With DFT (r2SCAN), we obtain for Al8CON6 (space group Pmn21) a bulk modulus B_0 of 198 GPa.

Calculations on NdBeB2ON3 (space group P31c) with TASK (remark: 4f levels left out) yield a calculated band gap of 3.19 eV.

With r2SCAN+rVV10, we obtain for La3AlBr3 (space group I4132) a formation enthalpy of -1.46 eV/atom.

Calculations on Ca3CdZnAs2S2 (space group R-3m) with r2SCAN+rVV10 yield a mean atomic volume of 22.6 Å^3/atom.

With DFT (r2SCAN), we obtain for La2CdAsP3 (space group P21) a magnetic moment per atom of 0.00 μB per atom.

Calculations on Ag3Co3MnO8 (space group P2/m) (scheme: MBD-FI, parts: layers) with HSE06 without dispersion (on r2SCAN+U+rVV10's structures) yield a HSE06 exfoliation energy without dispersion correction of -6.6 meV Å⁻².

With r2SCANh, we obtain for La18ThTa4PoO42 (space group Cm) (non-spin-polarized) a mean atomic volume of 15.4 Å^3/atom.

Calculations on Ti28Au12Si2C21 (space group P1) with DFT (r2SCAN) yield a magnetic moment per atom of 0.00 μB per atom.